gas-phase dissociative electron attachment e⁻ + SiMeCl2 → SiMeCl⁻ + Cl | ωB97M-V//ωB97X-D3(BJ) (remark: not checked against measurements) | thermochemical threshold energy at 0 K: 2.53 eV
NbS in P-6m2, (0001) top surface, current along [11-20], single crystal with fully diffuse surfaces | r²SCAN + a Boltzmann size-effect model (remark: not checked against measurements; its bulk resistivity comes from a calculation that missed its lab check) | thin-film resistivity at 295 K (5 nm thick): 34.5 μΩ cm | thin-film resistivity at 295 K (10 nm thick): 28.7 μΩ cm | thin-film resistivity at 295 K (20 nm thick): 25.8 μΩ cm
vacuum-separated ZrO2 (100) slab containing 8 cation planes and constructed from the nonpolar orthorhombic structure (space group Pbcn), indexed on a 5.0 × 5.6 × 5.2 Å cell, bare | HSE06 on r²SCAN+rVV10 geometries (remark: this method missed its lab check; the Pbcn crystal isn't quite a minimum; it may have no barrier to the lower form; only metastable; the k-mesh can miss a band edge) | ionisation energy (from the bulk band edge, mean of both faces): 8.81 eV
aqueous reaction of the HF2⁻ ion with Ge(OH)3-NHGe(OH)3 (a model cluster for the oxidised surface of germanium nitride) that breaks the Ge–N bond, 3 further explicit waters, etchant at 1 mol/L, an alternative to the lowest path found, associative path | ωB97M-V/C-PCM//B3LYP-D4 (remark: this method missed its lab check) | Gibbs energy barrier at 25 °C (largest rise from the reactants or any minimum reached first): 34.2 kJ/mol